Computed values

InGaZnO4 (amorphous), O atom (bonded to 1 Ga and 3 Zn; to 1 Ga and 2 Zn without the defect; 3.89 Å from the defect) at interstitial H (charge +1; as a hydroxyl; nearest metals Zn at 2.3 Å, Zn at 2.3 Å, Zn at 2.5 Å, In at 2.6 Å and Ga at 2.9 Å) | DFT (r2SCAN) (remark: such values missed their lab check; a learned potential made the glass) | ¹⁷O C_Q 3.49 MHz | quadrupolar asymmetry parameter ηQ 0.29